| Formula | Space group | Functional | Energy of formation [eV/atom] |
|---|---|---|---|
| YTiO3 | R3c | HSE06 | -3.4 |